Simulation summary

slab model of the tetragonal ZrO2 (101) surface (P42/nmc, free-standing, 6 cation layers), indexed on a 3.6 × 3.6 × 5.2 Å cell, bare, doped with 1 Ge for Zr per 45 Å² cell, dopants in the outermost cation layer
functional: one-shot HSE06 on r²SCAN+rVV10 orbitals and geometries
remark: not checked against measurements
reaction energy for Ge doping that consumes rutile GeO2 and yields monoclinic ZrO2: 0.237 eV per Ge